{"formula": "the aqueous oxidation of the Ge-Ge bond of Ge(GeH3)(SiH3)(OH)-GeH3 (a cluster model of SiGe) by H2O2", "case": "3 further explicit waters, etchant at 1 mol/L, one-step oxidation", "xc": "B3LYP-D4/C-PCM", "remark": "this method missed its lab check; a lower path may exist; ωB97M-V's barriers for Ge and SiGe are far above those from measured etch rates", "free energy difference at 25 °C between the two points that fix the ωB97M-V barrier (upper minus lower) [kJ mol⁻¹]": 137.5}
{"formula": "NH3-mediated Si–Ge bond hydrolysis in SiH(GeH3)2–GeH3 (SiGe cluster model) in water", "case": "3 further explicit waters, etchant at 1 mol/L, direct path with no adduct", "xc": "B3LYP-D4/C-PCM", "remark": "this method missed its lab check; ωB97M-V's barriers for Ge and SiGe are far above those from measured etch rates", "free energy difference at 25 °C between the two points that fix the ωB97M-V barrier (upper minus lower) [kJ mol⁻¹]": 95.8}
{"formula": "HF2⁻ attack on a Sn(OH)3-OSn(OH)3 cluster representing SnO2 with Sn–O bond rupture in aqueous medium", "case": "2 further explicit waters, etchant at 1 mol/L, a path on which the metal first binds the new group", "xc": "B3LYP-D4/C-PCM", "remark": "this method missed its lab check; the metal has fewer neighbors than in many solids, so may react far more easily than its film; the metal may hold too few waters; ωB97M-V's barriers on metals are below measured ones; forms with a further bridge, which can be much lower, were left out", "free energy difference at 25 °C between the two points that fix the ωB97M-V barrier (upper minus lower) [kJ mol⁻¹]": 55.4}
{"formula": "the aqueous cleavage of the Ge-N bond of GeF3-NH2 (a cluster model of the oxidised surface of a nitride of Ge) by HF", "case": "3 further explicit waters, etchant at 1 mol/L, associative path", "xc": "B3LYP-D4/C-PCM", "remark": "this method missed its lab check", "free energy difference at 25 °C between the two points that fix the ωB97M-V barrier (upper minus lower) [kJ mol⁻¹]": 92.6}
{"formula": "cleavage of the Si–H bond in the Si(GeH3)3–H cluster model of SiGe by NH2O⁻ in aqueous solution", "case": "3 further explicit waters, etchant at 1 mol/L, associative path", "xc": "B3LYP-D4/C-PCM", "remark": "this method missed its lab check", "free energy difference at 25 °C between the two points that fix the ωB97M-V barrier (upper minus lower) [kJ mol⁻¹]": 85.7}
{"formula": "oxidation of the SiH3-H Si-H bond by H2O2 in F⁻-containing aqueous solution", "case": "3 further explicit waters, etchant at 1 mol/L, its parts already together, multistep oxidation", "xc": "B3LYP-D4/C-PCM", "remark": "this method missed its lab check", "free energy difference at 25 °C between the two points that fix the ωB97M-V barrier (upper minus lower) [kJ mol⁻¹]": 119.6}
{"formula": "aqueous cleavage of the Ge-Ge bond of GeH2-Ge on an edge of a ten-atom cage cut from germanium and capped with H, as on a (100) face (a cluster model of germanium) by water", "case": "3 further explicit waters, in pure water, direct path with no adduct", "xc": "B3LYP-D4/C-PCM", "remark": "this method missed its lab check; rough, as its top isn't a saddle; ωB97M-V's barriers for Ge and SiGe are far above those from measured etch rates", "free energy difference at 25 °C between the two points that fix the ωB97M-V barrier (upper minus lower) [kJ mol⁻¹]": 175.6}
{"formula": "aqueous Si-N bond scission in Si(NH2)(OH)2-NH2 (a cluster representing silicon nitride) by H3PO4 in the presence of H3O⁺", "case": "3 further explicit waters, etchant at 1 mol/L, its parts already together, associative path", "xc": "B3LYP-D4/C-PCM", "remark": "this method missed its lab check; ωB97M-V's Si-N barriers are far below those from measured etch rates", "free energy difference at 25 °C between the two points that fix the ωB97M-V barrier (upper minus lower) [kJ mol⁻¹]": 27.2}
{"formula": "H3PO4 attack on a SiF3-NHBH2 cluster representing SiBN with Si–N bond rupture in aqueous medium", "case": "3 further explicit waters, etchant at 1 mol/L, associative path", "xc": "B3LYP-D4/C-PCM", "remark": "this method missed its lab check; ωB97M-V's Si-N barriers are far below those from measured etch rates", "free energy difference at 25 °C between the two points that fix the ωB97M-V barrier (upper minus lower) [kJ mol⁻¹]": 51.1}
{"formula": "aqueous cleavage of the Ge-H bond of GeH2(GeH3)-H (a cluster model of germanium) by HF with H3O⁺", "case": "3 further explicit waters, etchant at 1 mol/L, its parts already together, direct path with no adduct", "xc": "B3LYP-D4/C-PCM", "remark": "this method missed its lab check; ωB97M-V's barriers for Ge and SiGe are far above those from measured etch rates", "free energy difference at 25 °C between the two points that fix the ωB97M-V barrier (upper minus lower) [kJ mol⁻¹]": 132.1}
{"formula": "H3PO4-promoted hydrolytic Ge-H bond rupture in the Ge(SiH3)3-H cluster of SiGe in water", "case": "3 further explicit waters, etchant at 1 mol/L, direct path with no adduct", "xc": "B3LYP-D4/C-PCM", "remark": "this method missed its lab check; ωB97M-V's barriers for Ge and SiGe are far above those from measured etch rates", "free energy difference at 25 °C between the two points that fix the ωB97M-V barrier (upper minus lower) [kJ mol⁻¹]": 144.2}
{"formula": "the aqueous oxidation of the Si-H bond of SiH(CH3)2-H (a cluster model of hydrogen-rich SiC or SiCO) by peracetic acid", "case": "3 further explicit waters, etchant at 1 mol/L, one-step oxidation", "xc": "B3LYP-D4/C-PCM", "remark": "this method missed its lab check; B3LYP-D4 and ωB97M-V disagree, so the saddle may be misplaced", "free energy difference at 25 °C between the two points that fix the ωB97M-V barrier (upper minus lower) [kJ mol⁻¹]": 96.6}
{"formula": "aqueous cleavage of the In-O bond of In(OH)2(H2O)-OGa(OH)2(H2O) (a cluster model of an oxide of In, Ga, Zn or Sn, such as IGZO or ITO) by H2O2 (keeping its O-O bond)", "case": "3 further explicit waters, etchant at 1 mol/L, a path on which the metal first binds the new group", "xc": "B3LYP-D4/C-PCM", "remark": "this method missed its lab check; the metal has fewer neighbors than in many solids, so may react far more easily than its film; the metal may hold too few waters; ωB97M-V's barriers on metals are below measured ones; forms with a further bridge, which can be much lower, were left out", "free energy difference at 25 °C between the two points that fix the ωB97M-V barrier (upper minus lower) [kJ mol⁻¹]": 42.1}
{"formula": "F⁻-induced Si–Ge bond scission in the SiGe model cluster SiH2(GeH3)-GeH3 in water", "case": "2 further explicit waters, etchant at 1 mol/L, associative path", "xc": "B3LYP-D4/C-PCM", "remark": "this method missed its lab check; ωB97M-V's barriers for Ge and SiGe are far above those from measured etch rates", "free energy difference at 25 °C between the two points that fix the ωB97M-V barrier (upper minus lower) [kJ mol⁻¹]": 85.8}
{"formula": "the aqueous cleavage of the Si-N bond of Si(NH2)3-NH2 (a cluster model of silicon nitride) by HF", "case": "no further explicit waters, etchant at 1 mol/L, associative path", "xc": "B3LYP-D4/C-PCM", "remark": "this method missed its lab check; ωB97M-V's Si-N barriers are far below those from measured etch rates", "free energy difference at 25 °C between the two points that fix the ωB97M-V barrier (upper minus lower) [kJ mol⁻¹]": 43.5}
{"formula": "OH⁻ attack on a Si(OH)F2-GeH3 cluster representing SiGe with Si–Ge bond rupture in aqueous medium", "case": "3 further explicit waters, etchant at 1 mol/L, associative path", "xc": "B3LYP-D4/C-PCM", "remark": "this method missed its lab check; ωB97M-V's barriers for Ge and SiGe are far above those from measured etch rates", "free energy difference at 25 °C between the two points that fix the ωB97M-V barrier (upper minus lower) [kJ mol⁻¹]": 56.1}
{"formula": "aqueous cleavage of the B-O bond of BF2-OSi(OH)3 (a cluster model of borosilicate glass) by HO2⁻ (keeping its O-O bond)", "case": "3 further explicit waters, etchant at 1 mol/L, associative path", "xc": "B3LYP-D4/C-PCM", "remark": "this method missed its lab check; rough, as its top isn't a saddle", "free energy difference at 25 °C between the two points that fix the ωB97M-V barrier (upper minus lower) [kJ mol⁻¹]": 108.6}
{"formula": "H3PO4-promoted hydrolytic Si-H bond rupture in the SiH2(GeH3)-H cluster of SiGe in water", "case": "3 further explicit waters, etchant at 1 mol/L, direct path with no adduct", "xc": "B3LYP-D4/C-PCM", "remark": "this method missed its lab check", "free energy difference at 25 °C between the two points that fix the ωB97M-V barrier (upper minus lower) [kJ mol⁻¹]": 137.0}
{"formula": "Ge-Si bond oxidation in an aqueous medium with H2O2 as the oxidizing agent (SiGe represented by a Ge(SiH3)(OH)2-SiH3 cluster)", "case": "no further explicit waters, etchant at 1 mol/L, multistep oxidation", "xc": "B3LYP-D4/C-PCM", "remark": "this method missed its lab check; ωB97M-V's barriers for Ge and SiGe are far above those from measured etch rates", "free energy difference at 25 °C between the two points that fix the ωB97M-V barrier (upper minus lower) [kJ mol⁻¹]": 102.4}
{"formula": "solution-phase (water) oxidation of the Si-C bond of Si(OH)F2-CH3, a low-k organosilicate cluster model, by ethaneperoxoic acid", "case": "3 further explicit waters, etchant at 1 mol/L, multistep oxidation", "xc": "B3LYP-D4/C-PCM", "remark": "this method missed its lab check", "free energy difference at 25 °C between the two points that fix the ωB97M-V barrier (upper minus lower) [kJ mol⁻¹]": 114.5}
{"formula": "HF2⁻-induced Si–C bond scission in Si(OH)3–CH3 (low-k OSG cluster model) in aqueous solution", "case": "no further explicit waters, etchant at 1 mol/L, associative path", "xc": "B3LYP-D4/C-PCM", "remark": "this method missed its lab check; B3LYP-D4 and ωB97M-V disagree, so the saddle may be misplaced; with so few waters the barrier may be far off", "free energy difference at 25 °C between the two points that fix the ωB97M-V barrier (upper minus lower) [kJ mol⁻¹]": 174.5}
{"formula": "oxidation of the Ge–Ge bond in the Ge model cluster GeH2(GeH3)-GeH3 by aqueous H2O2", "case": "2 further explicit waters, etchant at 1 mol/L, one-step oxidation", "xc": "B3LYP-D4/C-PCM", "remark": "this method missed its lab check; ωB97M-V's barriers for Ge and SiGe are far above those from measured etch rates", "free energy difference at 25 °C between the two points that fix the ωB97M-V barrier (upper minus lower) [kJ mol⁻¹]": 156.5}
{"formula": "the aqueous cleavage of the Si-N bond of Si(NH2)2F-NHSiH3 (a cluster model of silicon nitride) by OH⁻", "case": "6 further explicit waters, etchant at 1 mol/L, associative path", "xc": "B3LYP-D4/C-PCM", "remark": "this method missed its lab check; ωB97M-V's Si-N barriers are far below those from measured etch rates", "free energy difference at 25 °C between the two points that fix the ωB97M-V barrier (upper minus lower) [kJ mol⁻¹]": 49.7}
{"formula": "NH3-assisted Si(NH2)2(OH)-NH2 + H2O reaction (aqueous Si–N cleavage, silicon nitride cluster model)", "case": "3 further explicit waters, etchant at 1 mol/L, direct path with no adduct", "xc": "B3LYP-D4/C-PCM", "remark": "this method missed its lab check; ωB97M-V's Si-N barriers are far below those from measured etch rates", "free energy difference at 25 °C between the two points that fix the ωB97M-V barrier (upper minus lower) [kJ mol⁻¹]": 57.4}